Simulation summary

silver(I) phosphate (space group Ccc2) | HSE | theoretical band gap: 1.85 eV
YTe₂ (space group P4/nmm) | r²SCAN | density: 6.48 g/cm³ | energy above competing phases: 71 meV/atom | cohesive energy: 4.23 eV/atom | states at Fermi level: 0.16 per eV per atom
CaPt(CN)2 (space group Immm) | r²SCAN | theoretical band gap: 0.70 eV
NaZnAs (space group P4/nmm) | HSE | theoretical band gap: 1.28 eV
phenakite (beryllium silicate) | r²SCAN | net magnetic moment: 0.00 μB/atom
Mn₂Co₂NiSn (space group P-3m1) | GGA-PBE | volume: 13.2 Å³/atom
elpasolite cesium sodium gadolinium chloride | r2SCAN+rVV10 (remark: the magnetic order is undecided) | largest atomic moment: 6.94 μB | magnetisation: 0.27 T | lead of parallel spins over the best other order: 0.0 meV per magnetic atom
BaPbFe2O6 (space group C2/m) | a learned potential, which relaxed it where DFT didn't | volume, as a learned potential alone relaxes it: 15.57 Å³ per atom | formation energy, as a learned potential alone relaxes it: -1.753 eV per atom | energy above rivals, as a learned potential alone relaxes it: 99 meV per atom